DFT results

Cu1 Pt2 in P3m1 was studied in r2SCAN+D3(BJ)-ATM, where its density of states within about 0.4 eV of the Fermi energy equals 0.762 states/eV per atom.

Thallium incorporated on the aluminum sublattice (TlAl) in Al1 Rh1 Y4 in F-43m (substituted fraction x = 1/4) was studied in optB88-vdW, where its density of states within about 0.4 eV of the Fermi energy equals 0.859 states/eV per atom.

Within LDA, TiVS2 in P-31m is found to have a density of states within about 0.4 eV of the Fermi energy of 0.754 states/eV per atom.

Germanium incorporated on the silicon sublattice (GeSi) (9-fold site) in Ni4 Sc2 Si4 Zr1 in Immm (25% Ge substitution) was studied in HISS, where its density of states within about 0.4 eV of the Fermi energy equals 0.311 states/eV per atom.